aqueous conversion of [Co(H3SiO4)(OH)(H2O)4]⁺ (octahedral, singlet, ligand bound by 1 O, protonated at O ×3) to [Co(H3SiO4)(OH)(H2O)4]⁺ (octahedral, quintet, ligand bound by 1 O, protonated at O ×3), ligand, in any protonation state: silicate | PBE0-D3(BJ)/SMD//B3LYP-D4 with no outer waters (remark: not checked against measurements) | standard Gibbs energy change at 25 °C: -31.7 kJ/mol
β-Si3N4(0001) with 6.0 OH and 6.0 NH per nm², etch step (*N)2(*NH)SiF + HF(g) → (*N)2SiF2···*NH2 (HF adding across the Si-N back bond (to *NH)), 1.50 nm² cell | HSE06-D3(BJ)//r²SCAN+rVV10 (remark: r2SCAN+rVV10 missed its lab check on barriers; the surface is metastable, as it has a lower form) | E_a (from the adsorbed state): 1.41 eV
Ti (P6₃/mmc, hexagonal), freestanding [21̄1̄0]-oriented nanowire, 0.61 nm in diameter,, 5 atoms/cell | DFT-r2SCAN (remark: partly reconstructed from the ideal cut; magnetic here, unlike the bulk, perhaps spuriously; a lower magnetic state may have been missed) | max. site magnetic moment: 1.71 Bohr magnetons | minimum local magnetic moment (negative if antiparallel to the largest): -0.48 Bohr magnetons | signed sum of atomic magnetic moments in the 5-atom cell: 1.55 Bohr magnetons
a single Ti adatom on Re(0001) | r²SCAN+rVV10 | nearest-neighbour distance to Re at the saddle point for the most facile hop: 2.42 Å | transition-state height above the clean surface's topmost atom, for the lowest-barrier hop: 1.96 Å | atoms-in-molecules (AIM) charge at the saddle point of the minimum-barrier hop: 0.97 e | unsigned Hirshfeld spin moment of the adatom in the transition state for the easiest hop: 1.04 Bohr magnetons
amorphous Ga-Zn-O with Ga:Zn = 2:1, Ga atom (bonded to 4 O; 3.32 Å from the defect) at an O vacancy holding two H (charge 0; as two H on metals; the missing O was bonded to 2 Ga and 1 Zn; nearest metals Ga at 2.0 Å, Zn at 2.0 Å, Ga at 2.3 Å, Ga at 3.2 Å and Ga at 3.2 Å) | DFT-r2SCAN (remark: such values missed their lab check; a learned potential made the glass) | NQCC C_Q for Ga-71: -16.1 MHz | EFG asymmetry parameter η: 0.86
gaseous TaCl5(CO), name: carbonylpentachlorotantalum | binary-encounter-Bethe (BEB) theory on G0W0 levels//ωB97X-D3(BJ) (remark: not checked against measurements) | electron-impact total ionization cross section (TICS) at 100 eV: 23.2 Å² | electron-impact total ionization cross section (TICS) at 200 eV: 18.1 Å² | electron-impact total ionization cross section (TICS) at 500 eV: 10.5 Å² | electron-impact total ionization cross section (TICS) at 1000 eV: 6.34 Å²
polar orthorhombic (Pca21) ZrO2 with Ce on 12.5% of the cation sites, (111) film at 0% biaxial strain, one quasi-random Zr28Ce4O64 cell, uniform polarization reversal with oxygen crossing the cation planes, through Pbcm | DFT-r2SCAN (remark: not checked against measurements) | ΔE_sw (switching barrier): 144.7 meV per formula unit | energy of the switched state referenced to the as-built state, dopants staying on the same sites: -0.2 meV per formula unit | switched charge density along c divided by two (P_s): 72.1 μC cm⁻²
A-La₂O₃, defect pair of an O interstitial and La-site Zr, charge-state-specific ground-state geometry | DD-r²SCAN (remark: not checked against measurements) | charge-state -1 relaxation volume, Fermi level pinned to the valence band edge: 7.4 Å³ | relaxation volume in charge state -1 with the Fermi level at the conduction band minimum: 6.9 Å³ | change in formation energy per unit tensile biaxial strain in the (001) plane for charge state -1 with the Fermi level at the valence band maximum: 74 meV/% | strain derivative of the defect formation energy under uniaxial tension along [100], charge state -1, Fermi level at the VBM: 14 meV/%
β-SiC, Si-site Ag, 3C polytype, charge -2, spin 1/2, about C3v symmetry, nucleus: Ag with 4 C at 2.15 to 2.16 Å, part of the defect, 2.16 Å from the atom with the most spin | DD-PBE0 on HSE06 geometries (remark: transition-metal guests' couplings missed their lab check; the orbital term is left out, and may be large) | b(¹⁰⁷Ag) (A∥ = a + 2b): -22.4 MHz
interstitial H in non-crystalline InGaZnO₄, model 6 (168 atoms/cell) | DD-PBE0 + transition-state theory with r²SCAN prefactors (remark: a learned potential made the glass; the activation energy is too high, to judge by measurements) | lg(D_0 / cm² s⁻¹), charge state +1, Arrhenius fit over 100–400 °C: -1.5
SiC (polytype 3C, space group F-43m, dopant S, C-site dopant occupancy 3.12%, concentration 1.5×10²¹ cm⁻³), regularly spaced neutral dopants, constrained to the pristine r2SCAN cell, no SO coupling | TASK on r²SCAN geometries (remark: not checked against measurements) | energy shift of the top of the valence band on doping, with the cores of the host atoms lined up: -0.117 eV | valence-band-edge spectral weight after doping: 99 % | sulfur character of the valence band edge: 1.7 % | CBM shift upon doping, with host-core alignment: -0.242 eV | CBM spectral weight: 99 % | sulfur character of the conduction band edge: 3.2 %
bare (101̄0) surface of AlN, etch step *Al + *NH2 + HCl(g) → *Al-Cl + NH3(g) (HCl turning NH2 into NH3; once the site has reacted with 2 HCl), cell area 0.93 nm² | r²SCAN+rVV10 | slab HOMO energy vs. vacuum before the reaction step: -6.79 eV | vacuum-referenced lowest unoccupied eigenvalue of the slab prior to the step: -3.58 eV | E_HOMO − E_vac of the slab (after the step, any gaseous product desorbed): -7.20 eV | slab LUMO energy vs. vacuum after reaction, with any gas-phase product removed: -4.00 eV
elementary step SiCl₂I* → SiCl₂* + I* on the Si-terminated (210) surface of HfSi (cell with b < c < a) | harmonic transition-state theory on rev-vdW-DF2 (remark: this method missed its lab check on barriers) | log10 k_f(200 °C) in s⁻¹: 11.6 | log10 k_f(300 °C) in s⁻¹: 11.8 | log10 k_f(400 °C) in s⁻¹: 11.9 | 300 °C reverse rate constant per site at unit coverages, log10(k/s⁻¹): 9.8
interstitial F atom beneath the IrSi(011) surface with Si termination, b < a < c setting, F coverage 1.3 nm⁻², lowest-energy site ≤ 2.15 Å deep | rev-vdW-DF2 (remark: a host atom moved far off its site) | maximum displacement of the host atoms: 1.23 Å | host-lattice distortion energy E_dist: 1.77 eV
hydrogen-terminated Ge(110) surface, reaction H* + H* → H2(g) (recombinative desorption) at two top atoms that face each other across a trough (Ge-H and Sn-H), 1.36 nm² supercell | rev-vdW-DF2//r²SCAN+rVV10 (remark: not checked against measurements) | ΔE to the non-interacting products (reaction energy): 0.85 eV | ΔE(ads. products), pre-desorption reaction energy: 0.81 eV | energy needed to release the adsorbed product into the gas phase: 0.04 eV
pre-reaction complex of the gas-phase oxidative addition NiCl₂ + SiH₂Cl₂ → NiH(SiHCl₂)Cl₂, on the triplet surface | ωB97X-D3(BJ) | Si-H bond length (bond that breaks during the reaction): 1.47 Å | Si-H Mayer bond order (bond broken by the reaction): 0.95 | r_Ni–Si (bond formed during the reaction): 3.52 Å | MBO(Ni–Si) for the bond formed during the reaction: 0.00 | r_Ni–H (bond formed during the reaction): 3.75 Å | MBO(Ni–H) for the bond formed during the reaction: 0.00
hafnium zirconium oxide HfZrO₄ (Pc, monoclinic), defect pair of Hf-site Ti and Hf-site Al, ordered phase of the alloy, minimum-energy defect configuration at each q | DFT-HSE06 (remark: the pair may not be bound; not checked against measurements) | charge-state -3 relaxation volume, Fermi level pinned to the valence band edge: 3.0 Å³ | relaxation volume in charge state -3 with the Fermi level at the conduction band minimum: -2.2 Å³
ZrSiO4 (I41/amd), P on Si's site next to interstitial H, charge -2, atom: O with 2 Zr at 1.93 to 2.04 Å, 2.1 Å from the defect | r²SCAN ΔSCF (remark: such values missed their lab check) | O 1s core-electron binding energy shift (ΔCEBE) relative to the pristine lattice: -2.66 eV | initial-state O 1s binding-energy shift with respect to the pristine crystal: -1.97 eV | screening contribution to the O 1s binding-energy shift with respect to the pristine crystal: -0.69 eV
the second transition state in the aqueous cleavage of the Si-C bond of Si(OH)3-CH3 (a cluster model of a low-k organosilicate) by HF, no further explicit waters, etchant at 1 mol/L, associative path; at this point: Si-C breaks and H transfer | ωB97M-V/SMD//B3LYP-D4 | Si-C Wiberg bond order (bond to the leaving group): 0.40 | partial charge on the central Si from IAO population analysis: 1.93 e | intrinsic atomic orbital (IAO) charge of the departing carbon: -0.96 e
wurtzite GaN (P63mc), Mn on Ga's site next to a vacancy of N, net spin 3 μB at charge +2 and 4 μB at charge +1 | DFT-r2SCAN (remark: the carrier changes its orbital on the way; such barriers missed their lab check, and real ones can be far lower) | activation barrier for capture of an electron at charge +2, Marcus model: 0.87 eV | classical hole capture barrier at charge +1 from the configuration coordinate diagram: 0.10 eV | Marcus barrier for valence-band hole capture by the +1 charge state: 0.09 eV
amorphous Ga-Zn-O with Ga:Zn = 5:1, O atom (bonded to 3 Ga; 2.80 Å from the defect) at interstitial H (charge -1; as H on metal; nearest metals Ga at 1.5 Å, Ga at 2.7 Å, Ga at 2.8 Å, Ga at 3.2 Å and Zn at 3.4 Å) | DFT-r2SCAN (remark: not checked against measurements; a learned potential made the glass; usually not the lowest form at this charge; without the cell's charged background, about 0.2 eV higher per unit of positive charge; with the core hole its sign may differ) | O 1s XPS binding energy shift (initial-state approximation) referenced to the mean of all O sites in the defect-free film: 0.06 eV | initial-state O 1s core-level shift (CLS) from the same atom's binding energy in the pristine structure: -0.26 eV
shorted metal-ferroelectric-metal structure of Pca2_1 Hf₀.₅Zr₀.₅O₂(001) with W(110) as top and bottom electrodes, 8 cation planes thick, ordered alloy, bcc W strained to fit the film, abrupt single-domain model, polarization counted from cubic fluorite, with Nb in place of the metal of the electrode's first plane at its top interface, polarized toward the top interface, at the interface that the polarization points away from | r²SCAN+rVV10 (remark: not checked against measurements) | d(outermost film cations–first electrode plane): 2.78 Å | intralayer buckling of the electrode's 1st layer: 0.25 Å | areal Bader charge density of the nearer half of the electrode: 3.13 e/nm² | average Bader charge of the film's outermost O atoms: -1.26 e | maximum O–cation rumpling at the film's termination (positive for O outward): 1.47 Å
molybdenum phosphide MoP (P6̄m2, hexagonal), unsupported (101̄0) film with a thickness of 1.12 nm, made, thickness: 8 atomic layers, non-equivalent faces, top termination: P, top-side adsorbate: O (ordered, 9.7 atoms/nm²), T = 300 K, J ∥ [0001], projection: atomic spheres | DFT-r2SCAN | fraction of the ballistic conductance carried by the adsorbed O atoms: 1.7 % | proportion of the total ballistic conductance G_bal in atomic plane 1 from the top (a plane of phosphorus): 1.5 % | proportion of the total ballistic conductance G_bal in atomic plane 2 from the top (a plane of molybdenum): 21.4 % | proportion of the total ballistic conductance G_bal in atomic plane 3 from the top (a plane of phosphorus): 1.7 % | proportion of the total ballistic conductance G_bal in atomic plane 4 from the top (a plane of molybdenum): 21.8 % | proportion of the total ballistic conductance G_bal in atomic plane 5 from the top (a plane of phosphorus): 1.1 %
amorphous In-Ga oxide (In:Ga = 1:2), O atom (bonded to 2 In and 1 Ga; 3.95 Å from the defect) at interstitial H (charge +1; as a hydroxyl; nearest metals Ga at 2.5 Å, Ga at 2.7 Å, Ga at 2.7 Å, In at 2.7 Å and Ga at 3.3 Å) | DFT-r2SCAN (remark: such values missed their lab check; a learned potential made the glass) | C_Q(¹⁷O): 5.50 MHz | EFG asymmetry parameter η: 0.30